Simulation summary

Within DFT (r2SCAN), Hf2ZrNi4Bi2Sb2 in I-42m is found to have an ab-plane effective electron mass of 0.92 m₀ and an electron effective mass along the c axis of 0.73 m₀.